Calculated properties

Task: estimate the GW (G₀W₀@r²SCAN) result for SrIrF<sub>6</sub> (R-3).
Answer: calculated band gap 3.10 eV

Task: estimate the r²SCAN with spin–orbit coupling result for LiCrHfS<sub>4</sub> (Imma).
Answer: m<sub>orb</sub>(Cr) for M ∥ b -0.018 μB and orbital moment μ<sub>L</sub> of Cr for spins parallel to the a axis -0.017 μB

Task: estimate the DFT (r2SCAN) result for Lu<sub>5</sub>Tc<sub>2</sub>O<sub>12</sub> (C2/m).
Answer: Curie–Weiss temperature -181 K

Task: estimate the DFT (r2SCAN) result for the 197Au Mössbauer spectrum of Sc<sub>2</sub>IrAuC (P4/mmm).
Answer: Au Mössbauer ΔE<sub>Q</sub> -0.50 mm/s, V<sub>zz</sub>(Au) -4.75 ×10²¹ V/m² and (V<sub>xx</sub> − V<sub>yy</sub>)/V<sub>zz</sub> at the Au site 0.00

Q: What does r²SCAN with spin–orbit coupling give for FrRuF<sub>6</sub> (R-3m)?
A: The orbital moment μ<sub>L</sub> of Ru for spins parallel to the c axis is -0.027 μB.

Q: What does DFT (r2SCAN) give for moganite-type aluminum orthophosphate (P2/c) (for T = 600 K)?
A: The lattice thermal conductivity is 2.9 W/(m·K), the monoisotopic lattice thermal conductivity is 2.9 W/(m·K), the lattice thermal conductivity κ<sub>L</sub> for 100 nm grains is 2.5 W/(m·K), the phonon thermal diffusivity is 1.1 mm²/s and the anharmonic phonon line width in % of frequency (heat-capacity-weighted average) is 3.1.

Task: estimate the DFT (r2SCAN) result for the 193Ir Mössbauer spectrum of Ti<sub>2</sub>TaIr (P4<sub>2</sub>/mmc).
Answer: Ir Mössbauer ΔE<sub>Q</sub> -1.44 mm/s, V<sub>zz</sub>(Ir) -8.45 ×10²¹ V/m² and (V<sub>xx</sub> − V<sub>yy</sub>)/V<sub>zz</sub> at the Ir site 0.80

Task: estimate the r²SCAN with HSE06 band edges result for the point defect N<sub>i</sub> in In<sub>2</sub>AlN<sub>3</sub> (Cmc2<sub>1</sub>).
Answer: (0/1+) CTL below the CBM 0.09 eV